Simulation summary

| Crystal | Space group | Case | Method | Remark | ¹⁷O isotropic hyperfine coupling constant [MHz] | Uniaxial hyperfine constant b of the oxygen-17 nucleus (A∥ = a + 2b) [MHz] |
|---|---|---|---|---|---|---|
| quartz (SiO₂) | #154 | (Hᵢ + As_Si) complex, charge +1, spin 1/2, about C1 symmetry, nucleus: O with 2 Si at 1.60 to 1.61 Å, 4.13 Å from the atom with the most spin | r2SCAN on HSE06 geometries | this charge is never the stable one; in a test radical the isotropic part was over 25% off the all-electron value | -6.17 | -2.88 |